DFT results

BaTiO3 (010) (Amm2)/KBiS2 (10-14) (R-3m) interface
functional: r²SCAN+rVV10 with HSE06 band edges
remark: this method missed its lab check
conduction-band offset (BaTiO3 minus KBiS2): 0.18 eV

PbSe (100) (Fm-3m)/CaMg2N2 (0001) (P-3m1) interface
functional: r²SCAN+rVV10 with HSE06 band edges
remark: this method missed its lab check
conduction-band offset (PbSe minus CaMg2N2): -2.93 eV

P63mc AlN(10-10) on R-3m TlBiS2(10-11)
functional: r²SCAN+rVV10 with HSE06 band edges
remark: this method missed its lab check
conduction-band offset (AlN minus TlBiS2): 3.44 eV

ZrO2 (101) (P42/nmc)/Bi2Te2Se (0001) (R-3m) interface
functional: r²SCAN+rVV10 with HSE06 band edges
remark: this method missed its lab check
conduction-band offset (ZrO2 minus Bi2Te2Se): 2.88 eV

GeTe (11-20) (R3m)/InP (100) (F-43m) interface
functional: r²SCAN+rVV10 with HSE06 band edges
remark: this method missed its lab check
conduction-band offset (GeTe minus InP): 0.10 eV

I23 Bi12GeO20(110) on Fm-3m HfO2(110)
functional: r²SCAN+rVV10 with HSE06 band edges
remark: this method missed its lab check
conduction-band offset (Bi12GeO20 minus HfO2): -1.53 eV

BiPO4 (0001) (P3121)/InN (0001)A (P63mc) interface
functional: r²SCAN+rVV10 with HSE06 band edges
conduction-band offset (BiPO4 minus InN): 3.08 eV

ZnSb (010) (Pbca)/Cu3TaTe4 (110) (P-43m) interface
functional: r²SCAN+rVV10 with HSE06 band edges
remark: this method missed its lab check
conduction-band offset (ZnSb minus Cu3TaTe4): -0.38 eV

CdS (100) (F-43m)/MgGeAs2 (001) (I-42d) interface
functional: r²SCAN+rVV10 with dielectric-dependent hybrid r²SCAN band edges
remark: not checked against measurements
conduction-band offset (CdS minus MgGeAs2): -0.18 eV

I4mm Pb2ZrTiO6(100) [perovskite (110)] on P31c Ge3N4(10-10)
functional: r²SCAN+rVV10 with HSE06 band edges
remark: this method missed its lab check
conduction-band offset (Pb2ZrTiO6 minus Ge3N4): -1.78 eV

CaMg2Sb2 (0001) (P-3m1)/Pb2ZrTiO6 (110) (I4mm) [perovskite (100)] interface
functional: r²SCAN+rVV10 with HSE06 band edges
remark: this method missed its lab check
conduction-band offset (CaMg2Sb2 minus Pb2ZrTiO6): 0.97 eV

Ca4P2O (001) (I4/mmm)/PbS (100) (Fm-3m) interface
functional: r²SCAN+rVV10 with HSE06 band edges
remark: this method missed its lab check
conduction-band offset (Ca4P2O minus PbS): 0.99 eV